DFT results

[r2SCAN] rhombohedral zinc silicate (R-3, No. 148): cohesion energy = 4.95 eV/atom
[r2SCAN] tetragonal ScAg2 (I4/mmm, No. 139): cohesion energy = 3.54 eV/atom
[r2SCAN] diaspore (AlO(OH)) (Pnma): cohesion energy = 5.39 eV/atom
[r2SCAN] monoclinic gadolinium calcium oxyborate (Cm, No. 8): cohesion energy = 6.51 eV/atom